DFT results

Calculations on Cl5O4Re2 (P-1) with r²SCAN+rVV10 shifted to the HSE06 gap yield a refractive index at 589 nm in a direction 48° from the a axis of 2.05, a refractive index at 589 nm for light polarized at 40° to b of 2.20 and a refractive index at 50° from [001] at a wavelength of 589 nm of 2.28. With r²SCAN+rVV10 shifted to the HSE06 gap, we obtain for H5NO7S2 (P21/c) a refractive index n along [010] at λ = 589 nm of 1.55, a refractive index at 589 nm in a direction 34° from the a axis of 1.55 and a refractive index at 50° from [001] at a wavelength of 589 nm of 1.58. Calculations on MoO6Zr2 (P-1) with r²SCAN+U shifted to the HSE06 gap yield a refractive index at 589 nm for light polarized at 30° to b of 2.36, a refractive index at 23° from [001] at a wavelength of 589 nm of 2.52 and a refractive index at 589 nm in a direction 13° from the a axis of 2.92. Calculations on CdCs3H5 (I4/mcm) with r²SCAN shifted to the HSE06 gap yield a RI at 589 nm (polarization ⊥ c) of 1.80 and a nc(589 nm) of 1.82. With r²SCAN+rVV10 shifted to the HSE06 gap, we obtain for Br6Cs3In2Tl (C2/m) a RI (λ = 589 nm, ⊥ ab plane) of 1.96, a na(589 nm) of 1.98 and a refractive index n along [010] at λ = 589 nm of 1.98. Calculations on ordered W0.5Mo0.5Se2 (Cmm2) with r²SCAN+rVV10 shifted to the HSE06 gap yield a na(589 nm) of 4.68, a refractive index n along [010] at λ = 589 nm of 3.25 and a nc(589 nm) of 4.65. With r²SCAN+rVV10 shifted to the HSE06 gap, we obtain for ordered PbSe0.2S0.8 (I4/mmm) a RI at 589 nm (polarization ⊥ c) of 4.68 and a nc(589 nm) of 4.67. With r²SCAN+rVV10 shifted to the HSE06 gap, we obtain for Ba2BiGaO (P21/m) a refractive index at 29° from [001] at a wavelength of 589 nm of 2.92, a refractive index at 589 nm in a direction 14° from the a axis of 3.59 and a refractive index n along [010] at λ = 589 nm of 4.44.